Computed values

Q: What does HSE06 hybrid DFT give for the tetragonal MnSb₂Sr (100) surface [P4/nmm] (4.4 Å thick layer) (remark: not the ground state; doubtful: it includes the strain energy of another functional's geometry)?
A: The surface energy σ is 0.5 J m⁻².

Q: What does MACE-MPA-0 (machine-learned potential) give for the monoclinic BiMoTi₄ (010) surface [C2/m] (3.4 Å thick layer)?
A: The surface energy σ is 1.5 J m⁻².

Q: What does BEEF-vdW give for the (100) surface of TiW2NbO8 [Cmm2] (10.1 Å film) (remark: doubtful: it includes the strain energy of another functional's geometry)?
A: The surface energy σ is 1.1 J m⁻².

Q: What does HSE06 hybrid DFT give for the tetragonal InMg₇Sn₂ (100) surface [I4/mmm] (9.6 Å thick layer) (remark: doubtful: it includes the strain energy of another functional's geometry)?
A: The surface energy σ is 0.6 J m⁻².

Task: estimate the HSE06 hybrid DFT result for the hexagonal NSnTi₂ (112̄0) surface [P6₃/mmc] (4.7 Å thick layer) (remark: doubtful: it includes the strain energy of another functional's geometry).
Answer: surface energy σ 1.6 J m⁻²

Q: What does HSE06 hybrid DFT give for the (100) surface of Pb4Se3Te [Imm2] (9.3 Å film) (remark: doubtful: it includes the strain energy of another functional's geometry)?
A: The surface energy σ is 0.2 J m⁻².

Q: What does SevenNet-0+D3(BJ) (machine-learned potential) give for the monoclinic AlGaIn₂Se₆ (010) surface [C2/c] (8.2 Å thick layer)?
A: The surface energy σ is 0.4 J m⁻².

Q: What does GGA-PBEsol give for the monoclinic Au₆ScZr₂ (010) surface [C2/m] (7.7 Å thick layer)?
A: The surface energy σ is 1.1 J m⁻².

Task: estimate the HSE06 hybrid DFT result for the monoclinic Pb₅SnTe₆ (010) surface [C2/m] (13.6 Å thick layer) (remark: doubtful: it includes the strain energy of another functional's geometry).
Answer: surface energy σ 0.2 J m⁻²

Q: What does MS2 give for the (11-20) surface of PbSnTe2 [R3m] (8.8 Å film) (remark: doubtful: it includes the strain energy of another functional's geometry)?
A: The surface energy σ is 0.3 J m⁻².

Task: estimate the GGA-PBEsol result for the trigonal S₅SeZn₆ (101̄0) surface [P31m] (11.4 Å thick layer).
Answer: surface energy σ 0.5 J m⁻²

Q: What does HSE06 hybrid DFT give for the (11-20) surface of Pt2PdNi3 [P3m1] (4.0 Å film) (remark: doubtful: it includes the strain energy of another functional's geometry)?
A: The surface energy σ is 1.8 J m⁻².

Task: estimate the r2SCAN meta-GGA result for the (110) surface of SrCaPtAu [F-43m] (7.6 Å film).
Answer: surface energy σ 0.7 J m⁻²

Q: What does GGA-PBEsol give for the tetragonal AuMg₆Zn (100) surface [I4/mmm] (11.4 Å thick layer)?
A: The surface energy σ is 0.8 J m⁻².

Q: What does PET-OMat-S (machine-learned potential) give for the hexagonal Al₃Hf₃Ni₂Pd (101̄0) surface [P6̄2m] (18.0 Å thick layer)?
A: The surface energy σ is 2.0 J m⁻².

Q: What does HSE06 hybrid DFT give for the cubic GeMgPdPt (110) surface [F4̄3m] (8.8 Å thick layer) (remark: doubtful: it includes the strain energy of another functional's geometry)?
A: The surface energy σ is 0.8 J m⁻².

Q: What does r2SCAN meta-GGA give for the tetragonal Ge₂RuZr₂ (100) surface [P4/mbm] (16.1 Å thick layer)?
A: The surface energy σ is 2.0 J m⁻².

Task: estimate the PET-MAD-S 1.6 (machine-learned potential) result for the orthorhombic Ba₂S₃Sr (010) surface [Immm] (9.3 Å thick layer).
Answer: surface energy σ 0.4 J m⁻²

Task: estimate the HISS+SOC result for the trigonal IO₆RhSr (112̄0) surface [P312] (5.2 Å thick layer) (remark: doubtful: it includes the strain energy of another functional's geometry).
Answer: surface energy σ 1.2 J m⁻²

Task: estimate the MS2 result for the orthorhombic Al₄As₃InP₂ (100) surface [Imm2] (4.0 Å thick layer) (remark: doubtful: it includes the strain energy of another functional's geometry).
Answer: surface energy σ 0.7 J m⁻²

Q: What does GGA-PBEsol give for the tetragonal InNi₂Np₂ (100) surface [P4/mbm] (3.5 Å thick layer) (remark: not the ground state)?
A: The surface energy σ is 1.6 J m⁻².

Task: estimate the MACE-MPA-0 (machine-learned potential) result for the (101) surface of YTi2Rh3 [P4/mmm] (8.8 Å film).
Answer: surface energy σ 1.7 J m⁻²

Q: What does r2SCAN meta-GGA give for the monoclinic AlAs₂Ga₃Sb₂ (010) surface [Cm] (6.3 Å thick layer)?
A: The surface energy σ is 0.6 J m⁻².

Task: estimate the HSE06 hybrid DFT result for the tetragonal Al₂CuNiRu (110) surface [I4mm] (8.4 Å thick layer) (remark: doubtful: it includes the strain energy of another functional's geometry).
Answer: surface energy σ 2.0 J m⁻²